DFT results

compound & space group & theory & result \\
\hline
Al$_{2}$Co$_{2}$IrMn$_{2}$Ni & P$\bar{4}$m2 & r²SCAN & electronic density of states N(E$_{F}$) with SO coupling 0.28 per eV per atom; E$_{coh}$ (SOC) 4.77 eV per atom \\
BaMg$_{6}$Tl$_{2}$ & P4/mmm & r²SCAN & electronic density of states N(E$_{F}$) with SO coupling 0.36 per eV per atom \\
P$_{3}$SbTe$_{4}$Y$_{8}$ & R$\bar{3}$m & r2SCAN+rVV10 & electronic density of states N(E$_{F}$) with SO coupling 0.35 per eV per atom \\
Sb$_{3}$SiTi$_{2}$ & P$\bar{4}$m2 & r²SCAN & electronic density of states N(E$_{F}$) with SO coupling 0.36 per eV per atom \\
CaNiTa2N4 & Cmcm & r²SCAN & electronic density of states N(E$_{F}$) with SO coupling 0.25 per eV per atom; E$_{coh}$ (SOC) 6.20 eV per atom \\
TiNiSi-type LaPdSn & - & r²SCAN & electronic density of states N(E$_{F}$) with SO coupling 0.79 per eV per atom \\
Bi$_{2}$LaMg & P4/nmm & r2SCAN+rVV10 & electronic density of states N(E$_{F}$) with SO coupling 0.39 per eV per atom \\
MoTaW$_{4}$ & P2$_{1}$/m & r²SCAN & electronic density of states N(E$_{F}$) with SO coupling 0.36 per eV per atom \\
AuC$_{2}$GaNb$_{4}$ & P$\bar{6}$m2 & r²SCAN & electronic density of states N(E$_{F}$) with SO coupling 0.36 per eV per atom \\
Cu$_{2}$Na$_{2}$Te$_{4}$U & C2/m & r2SCAN+rVV10 & electronic density of states N(E$_{F}$) with SO coupling 0.29 per eV per atom \\
Pd$_{2}$SbZr & P6$_{3}$/mmc & r²SCAN & electronic density of states N(E$_{F}$) with SO coupling 0.59 per eV per atom \\
YPt6Cu6 & Immm & r²SCAN & electronic density of states N(E$_{F}$) with SO coupling 0.33 per eV per atom; E$_{coh}$ (SOC) 4.86 eV per atom \\
CoCuHf$_{2}$ & P2$_{1}$/m & r²SCAN & electronic density of states N(E$_{F}$) with SO coupling 0.59 per eV per atom; E$_{coh}$ (SOC) 5.38 eV per atom \\
Sn$_{7}$Sr$_{3}$Zn$_{2}$ & Cmmm & r²SCAN & electronic density of states N(E$_{F}$) with SO coupling 0.32 per eV per atom \\
CHfTi$_{2}$ & R$\bar{3}$m & r²SCAN & electronic density of states N(E$_{F}$) with SO coupling 0.68 per eV per atom; E$_{coh}$ (SOC) 6.23 eV per atom \\
Ho2ReB6 & Pbam & r²SCAN & electronic density of states N(E$_{F}$) with SO coupling 0.18 per eV per atom \\